AuCr2Ni3Pd2 (Fmmm, No. 69)
functional: BEEF-vdW
calculated electronic band gap: 0.00 eV

Mg2Pt (I4/mcm, No. 140)
functional: HSE06
calculated electronic band gap: 0.00 eV

AlAsGaSb (Pmc21, No. 26)
functional: LDA
remark: without LO-TO splitting
top zone-centre optical mode: 357 cm⁻¹

Cu3AlGa2S6 (C2/m)
functional: HSE06
formation energy from the elements: -0.64 eV atom⁻¹

tetragonal zircon BiVO4 (I41/amd), -0.8% biaxial strain in the (001) plane
functional: PBEsol
E_strain: 1.099 meV atom⁻¹
average of the two in-plane principal stresses (tension taken as positive): -1.570 GPa

Rb3AuBr2 (Immm), on the lattice of Rb3AuI2
functional: HSE06
calculated electronic band gap: 3.62 eV

BiGaSe (P21/m, No. 11), on the lattice of AlBiSe
functional: rVV10
min. optical phonon freq. at Γ (imag. as negative): 37.24 cm⁻¹

Mg2Pd2Sn (Immm, No. 71)
functional: PET-OMat-S (machine-learned potential)
min. optical phonon freq. at Γ (imag. as negative): 29.76 cm⁻¹

GaMn (P213, No. 198), at 15 GPa
functional: MACE-MPA-0 (machine-learned potential)
remark: without LO-TO splitting
top zone-centre optical mode: 291 cm⁻¹

tetradymite-type Sb2SeTe2 (R-3m), +2.25% shear strain between [1-100] and [0001]
functional: rVV10
E_strain: 1.050 meV atom⁻¹
σ_shear: 0.444 GPa

Ge3Si7 (Imm2, No. 44), +1% uniaxial strain along [010]
functional: sX-LDA
calculated electronic band gap: 0.60 eV
experimental value: Si0.7Ge0.3 (alloy, amorphous): optical gap = 1.5 eV (film, hydrogenated (a-SiGe:H), Tauc plot)

B19 IrW, -0.75% biaxial strain in the (100) plane
functional: r2SCAN
remark: without LO-TO splitting
top zone-centre optical mode: 193 cm⁻¹

TiTa2Nb5 (I4/mmm)
functional: r²SCAN+SOC
average volume per atom: 17.9 Å³ per atom

BaNaO6Ti2 (P4/mmm, No. 123)
functional: r²SCAN+SOC
electronic density of states near the Fermi level (within about 0.2 eV): 0.498 states/eV per atom

Cu2LaSc (Fm-3m, No. 225)
functional: PET-OMAD-S (machine-learned potential)
remark: without LO-TO splitting
top zone-centre optical mode: 159 cm⁻¹

pyrite-type GeN2, at 5 GPa
functional: r2SCAN
average volume per atom: 8.4 Å³ per atom